Q: What does r2SCAN+rVV10 shifted to the HSE06 gap give for monoclinic Cs$_{3}$TlCe$_{2}$Se$_{6}$ (C2/m, no. 12)?
A: The refractive index at 589 nm (nearly perpendicular to the ab plane) is 2.83, the refractive index at 589 nm (at 10° from a) is 3.11 and the refractive index at 589 nm (along b) is 3.18.

Q: What does r²SCAN give for Hg₃RuF₆ (P3̄1m)?
A: The calculated band gap is 0.00 eV.

Task: estimate the r2SCAN+rVV10 result for Cs2BeHfS4 (Fddd).
Answer: volume 30.6 Å³ per atom

Q: What does r²SCAN give for hexagonal V$_{4}$AlC$_{2}$Sb (P-6m2, no. 187) (remark: metallic, and in good metals electrons carry most of the heat)?
A: The bulk over shear modulus is 2.10, the longitudinal sound speed is 6.60 km/s, the transverse sound speed is 3.56 km/s, the mean sound speed is 3.98 km/s, the Debye temperature is 507 K and the minimum lattice thermal conductivity is 1.4 W/(m K).